formula	symmetry	case	functional	remark	result
S-on-Si substitution near the interface of HfO2/SiO2 on Si0.75Ge0.25(001) coherently strained to Si	-	2.5 Å into the Si0.75Ge0.25 from interface 1, the upper (001) face of Si0.75Ge0.25 against SiO2	TASK	one site in one model; shallow levels aren't counted; includes a wider rearrangement of the stack	thermodynamically stable charge state for EF at the Si0.75Ge0.25 valence band maximum 1 e; most stable defect charge when the Fermi energy is at the bottom of the Si0.75Ge0.25 conduction band 0.00 e
the third transition state in the aqueous cleavage of the Ti-N bond of TiF3-NH2 (a cluster model of the oxidised surface of a nitride of Ti) by H3PO4	-	3 further explicit waters, etchant at 1 mol/L, a path on which the metal first binds the new group; at this point: Ti-N breaks and H transfer	ωB97M-V/SMD//B3LYP-D4	-	Wiberg bond index of the Ti–N bond to the leaving group 0.12; IAO partial charge of the central Ti 1.64 e; partial charge on the leaving nitrogen from intrinsic atomic orbital analysis -0.84 e
HCl/hydroxylated Y2O3(111) (bixbyite, 0.5 HCl per nm² adsorbed on a surface with 3.1 bridging OH per nm²)	-	1.94 nm² cell	HSE06//r²SCAN+rVV10	-	modification-induced vacuum level shift, measured against the potential deep inside the slab 0.31 eV
MgO(111) with a bridging OH density of 13.1 nm⁻²	-	gain peak (mostly the O-H stretch of hydrogen-bonded OH bonded to three Mg) in the infrared difference spectrum (after less before, reacting groups only, field normal to the surface, 20 cm-1 line width) of the step O-H* + HfCl4 → O-HfCl3* + HCl, 0.9 nm² cell	r²SCAN+rVV10	not checked against measurements; the product may have lower forms	IR intensity gained per cell (single-line equivalent at equal height) 260 km/mol
SiO2 on 4H-SiC(1-100)	-	C atom (bonded to 4 Si at 1.85 to 2.14 Å; 3.0 Å from the defect's centre; 3.8 Å into the 4H-SiC from the interface) at a C vacancy (charge -2; 5.6 Å into the 4H-SiC from the interface) in a stack	PBEsol ΔSCF on HSE06 geometries	atoms' shifts narrowly missed their lab check; one small model of the interface	ΔEB(C 1s) relative to the mean EB inside the 4H-SiC without the defect -1.26 eV; initial-state part of ΔEB(C 1s) w.r.t. the mean EB of interior sites in 4H-SiC with the defect absent -1.04 eV; C 1s binding energy shift due to final-state effects, relative to the average inside the 4H-SiC with the defect absent -0.22 eV
RhH(CO)4* dissociation to RhH(CO)3* + CO* on CO-precovered Rh(111) (7.9 CO nm⁻²)	-	1.01 nm² cell	harmonic transition-state theory on optB88-vdW//rev-vdW-DF2	the same calculation in rev-vdW-DF2 missed its lab check on clean surfaces' barriers; a bond is so stretched that an adsorbate may be little more than its pieces; a ligand is bound by another atom than usual; a pose with a barely broken bond is lower; an adsorbed state may be short-lived; the saddle has no imaginary mode on a rigid slab; may be too fast, as any rise to the separated fragments isn't counted	log10(k1/s⁻¹), forward step, T = 200 °C 13.0; log10(k1/s⁻¹), forward step, T = 300 °C 13.1; log10(k1/s⁻¹), forward step, T = 400 °C 13.1
clean NiSi(010) (Pnma setting, b the shortest axis)	-	O atom (bonded to C and Ti, and to Si of the surface; one of 2 alike) of intact adsorbed Ti(OiPr)4, coverage 0.44 per nm²	RPBE ΔSCF on r²SCAN+rVV10 geometries	not checked against measurements; the thin slab distorts; the surface is metastable, as it has a lower form; partly dissociated, with a bond stretched by over 18%	core-level O 1s binding-energy shift (relative to O bonded to C and Ti in gaseous Ti(OiPr)4, after adding the adsorbate-free surface's work function) 0.53 eV
NbSi2	P6_222, No. 180	dissolved Sc, rich limits set by the pure elements or spontaneous vacancies, ignoring other compounds	PBEsol on r²SCAN geometries	the same calculation in r2SCAN missed its lab check; this route is in doubt	equilibrium Ea for Nb-vacancy-assisted diffusion from the ground-state site, Nb-rich 8.75 eV; Q (V_Nb mechanism, equilibrium, Si-rich, from the most stable site) 6.78 eV
hydroxylated monoclinic ZrO2(001), with 7.5 bridging OH per nm², after replacing 0.9 OH per nm² by Cl	-	reaction OH(surface) + HCl(g) → Cl(surface) + H2O(g), 1.07 nm² cell	HSE06//r²SCAN+rVV10	not checked against measurements	cumulative average reaction energy up to this coverage, starting from zero 0.00 eV
bare InAs(110) surface	-	etch step *AsH2 + *AsH → *As + AsH3(g) (AsH3 forming from AsH2 and a neighbouring AsH; once the site has reacted with 3 HBr), 1.57 nm² cell	r²SCAN+rVV10	not checked against measurements; a higher saddle may lie on the way; the initial surface may have a lower form	Ea 1.36 eV; backward barrier from the adsorbed product state 0.55 eV
reactant complex (RC) of the protolysis InFI2(g) + HI(g) → InI3(g) + HF(g)	-	singlet	PBE0-D3(BJ)//ωB97X-D3(BJ)	not checked against measurements	ΔH_298 with respect to the isolated reactants -34.2 kJ mol⁻¹
addition reaction MoOCl3 + Si2H6 → Mo(SiH3O)(SiH3)Cl3 in the gas phase	-	-	r²SCAN-D4//ωB97X-D3(BJ) (ωB97X-V for some structures)	not checked against measurements	H(TS) − H(separated reactants) at 298 K on the doublet (S = 1/2) surface 73.7 kJ mol⁻¹
Σ3 (112)[1-10] symmetric tilt grain boundary in CsCl-type NiAl with interstitial O	-	one solute atom per 0.80 nm²	r2SCAN	not checked against measurements	Rice-Wang embrittlement energy per solute atom, signed negative for embrittlers and positive for cohesion enhancers, solute not redistributed after cleavage -1.90 eV; change in ideal work of separation per area, solute remaining where cleavage leaves it -0.38 J/m2; ΔEFS, interstitial solute from bulk NiAl to the cleaved surface, solute not relocated after cleavage (negative if bound) -2.97 eV
addition reaction CrO2Cl2 + BCl3 → CrO(BCl2O)Cl3 in the gas phase	-	-	ωB97X-D3(BJ)	-	partial charge on the product's chromium atom (Hirshfeld scheme) 0.68 e; partial charge on the product's boron atom (Hirshfeld scheme) 0.21 e
α-Al2O3	R-3c	Ge on Al's site next to Zr on Al's site, charge -1, spin 1/2, about C3 symmetry, nucleus: O with 4 Al at 1.81 to 2.02 Å, 4.2 Å from the atom with the most spin, mean of 3 alike	DD-PBE0 on HSE06 geometries	-	Fermi contact hyperfine coupling a_iso of ¹⁷O -3.62 MHz; A_dip(¹⁷O) (A∥ = A_iso + 2A_dip) -0.46 MHz; spin density integrated over the atom's Voronoi cell 0.003 electrons
Co(EtCp)2 adsorbed on Si-terminated CoSi2(111) precovered with 16.1 Si per nm²	-	1.49 nm² cell	r²SCAN+rVV10//rev-vdW-DF2	the same calculation in rev-vdW-DF2 missed its lab check on clean surfaces; includes a transfer of charge that depends on the cell, and is probably overstated; it binds differently on the clean surface	coverage-induced change in adsorption energy from the clean surface (positive if weaker) 0.20 eV